Calculations on monoclinic Li2CoGeS4 in Pc, no. 7 with r2SCAN and HSE06 yield a strongest IR peak position of 390 cm-1, an integrated molar absorption coefficient of the strongest IR band of 408 km/mol, a total IR intensity of 2468 km/mol and a highest infrared-active longitudinal optical mode frequency of 445 cm-1.
Calculations on trigonal CaMg2SbAs in P3m1, no. 156 with r2SCAN+rVV10 and r2SCAN yield a strongest IR peak position of 237 cm-1, an integrated molar absorption coefficient of the strongest IR band of 724 km/mol, a total IR intensity of 1727 km/mol and a highest infrared-active longitudinal optical mode frequency of 286 cm-1.
Calculations on rhombohedral nickel bromide in R-3m, no. 166 with r2SCAN+U+rVV10 and HSE06 yield a strongest IR peak position of 178 cm-1, an integrated molar absorption coefficient of the strongest IR band of 221 km/mol, a total IR intensity of 246 km/mol and a highest infrared-active longitudinal optical mode frequency of 237 cm-1.
Calculations on monoclinic NdTm3S6 in P21/m, no. 11 with r²SCAN yield a strongest IR peak position of 189 cm-1, an integrated molar absorption coefficient of the strongest IR band of 1379 km/mol, a total IR intensity of 4793 km/mol and a highest infrared-active longitudinal optical mode frequency of 355 cm-1.